## the intermediate in the aqueous cleavage of the Ge-Ge bond of GeH(GeH3)2-GeH3 (a cluster model of germanium) by acid hydrolysis with H3O⁺, 3 further explicit waters, etchant at 1 mol/L, dissociative path; at this point: with the bond broken and nothing in its place
ωB97M-V/SMD//B3LYP-D4 results
Wiberg index of the scissile Ge–Ge bond to the leaving group: 0.18
IAO atomic charge at the Ge centre: 0.36 e
IAO-derived partial atomic charge on the Ge being displaced: 0.64 e